First-principles data

r²SCAN+rVV10 predicts that the reaction Ge-O-H* + TiCl4 → Ge-O-TiCl3* + HCl (next cycle's ligand exchange; following O-H* + GeCl4 → O-GeCl3* + HCl and then O-GeCl3* + H2O → O-GeCl2(OH)* + HCl and then O-GeCl2(OH)* + H2O → O-GeCl(OH)2* + HCl and then O-GeCl(OH)2* + H2O → O-Ge(OH)3* + HCl; the grafted Ge is bonded to one O of the surface) on (101) surface of α-cristobalite SiO2 with 4.9 Q³ silanols per nm² (1.63 nm² supercell) has a new Ti-O bond length in the product of 1.76 Å.
r²SCAN+rVV10 predicts that the reaction O-H* + TiCl4 → O-TiCl3* + HCl (first ligand exchange) on hydroxylated monoclinic ZrO2(-111) surface bearing 2.3 terminal OH, 2.3 bridging OH and 2.3 H2O per nm² (1.33 nm² supercell) (remark: other bonds change too) has a new Ti-O bond length in the product of 1.70 Å.